DFT results

Calculations on Rb2Se3 (space group Cmc21) with HSE06 + SOC yield a Seebeck coefficient S (undoped, DOS scattering, 900 K) of -892 μV K⁻¹.